Calculated properties

GdHfTaO6 (P2_1/c) by r2SCAN -> crystal density 8.94 g/cc
SrY3Si8CN13 (P3) by r2SCAN0 -> formation energy per atom -1.5 eV atom⁻¹